We ran rev-vdW-DF2 on Sn4Se5Te3 (P3m1) (on the lattice of W4Se5Te3) and found that its electronic density of states near the Fermi level (within about 0.4 eV) is 0.596 states/eV per atom.
We ran PBEsol on Yb3NaK2S6 (C2/m) (remark: doubtful: a missing or small moment may come from starting with too little spin, or none) and found that its electronic density of states near the Fermi level (within about 0.4 eV) is 3.126 states/eV per atom.
When WVSTe3 (P3m1) is calculated with SCAN, the electronic density of states near the Fermi level (within about 0.4 eV) is 0.222 states/eV per atom, the spin polarization near the Fermi level is 14.87 % and the largest on-site spin moment is 1.184 Bohr magnetons.
When Ni3CoPd2Pt2Mn4 (I4mm) is calculated with r²SCAN-L, the electronic density of states near the Fermi level (within about 0.4 eV) is 0.822 states/eV per atom, the spin polarization near the Fermi level is -6.41 % and the largest on-site spin moment is 3.785 Bohr magnetons.
When Al3NiY (Pnma) (-0.75% uniaxial strain along [010]) is calculated with LDA, the electronic density of states near the Fermi level (within about 0.4 eV) is 0.454 states/eV per atom.
When GaAlPd10As2 (I4/mmm) is calculated with HSE06, the electronic density of states near the Fermi level (within about 0.4 eV) is 0.129 states/eV per atom, the arithmetic mean of the Voigt and Reuss shear moduli is 69.04 GPa, the isotropic Young's modulus in the Voigt–Reuss–Hill (VRH) scheme is 182.3 GPa, the elastic constant C11 is 280.8 GPa, the elastic constant C12 is 101.3 GPa and the elastic constant C13 is 127.2 GPa.
We ran r²SCAN+D3(BJ) on Sn3Nb2Ge (Fdd2) and found that its electronic density of states near the Fermi level (within about 0.4 eV) is 0.488 states/eV per atom.
We ran HSE06 on Cu5MgS5Se (P3m1) (-0.75% biaxial strain in the (0001) plane) and found that its electronic density of states near the Fermi level (within about 0.4 eV) is 0.502 states/eV per atom.
When VWO4 (I41md) is calculated with PBEsol, the electronic density of states near the Fermi level (within about 0.4 eV) is 0.400 states/eV per atom.
When BaLaFeRuO6 (P-42c) is calculated with PBEsol, the electronic density of states near the Fermi level (within about 0.4 eV) is 0.539 states/eV per atom, the spin polarization near the Fermi level is -14.23 % and the largest on-site spin moment is 3.346 Bohr magnetons.
We ran r2SCAN on Ni12SnSi3 (P4/mmm) and found that its electronic density of states near the Fermi level (within about 0.4 eV) is 0.615 states/eV per atom.
When CuPt12Re3 (P4/mmm) is calculated with r²SCAN+SOC, the electronic density of states near the Fermi level (within about 0.4 eV) is 1.045 states/eV per atom.
We ran SCAN+rVV10 on V2Se3Te (P-6m2) and found that its electronic density of states near the Fermi level (within about 0.4 eV) is 0.306 states/eV per atom, its spin polarization near the Fermi level is 11.06 % and its largest on-site spin moment is 1.212 Bohr magnetons.
We ran BEEF-vdW on Sn3In5AuCu3 (Cm) and found that its electronic density of states near the Fermi level (within about 0.4 eV) is 0.346 states/eV per atom.
We ran HSE06 on In3Lu (Pm-3m) and found that its electronic density of states near the Fermi level (within about 0.4 eV) is 0.376 states/eV per atom.
We ran PBEsol+D3(BJ) on Cu3AsSe4 (Amm2) and found that its electronic density of states near the Fermi level (within about 0.4 eV) is 0.555 states/eV per atom.